Calculated properties

* BiPTe2I2 (Pm): r2SCAN+D3(BJ) volume per atom 35.2 Å³/atom
* infinite-layer SrCuO2 (P4/mmm), +3.6% uniaxial strain along [110]: PBEsol volume per atom 13.2 Å³/atom